CoCu5 [P4/mmm] / MACE-MPA-0 (machine-learned potential) (remark: without LO-TO splitting) / highest zone-center phonon frequency 231 cm⁻¹
zinc metasilicate [Amm2] / DFT-PBEsol (remark: without LO-TO splitting) / highest zone-center phonon frequency 980 cm⁻¹
CaYLi2Sn2 [P-3m1] / DFT-PBEsol (remark: without LO-TO splitting) / highest zone-center phonon frequency 398 cm⁻¹
TiCo4Cu [F-43m] / DFT-PBEsol (remark: without LO-TO splitting) / highest zone-center phonon frequency 436 cm⁻¹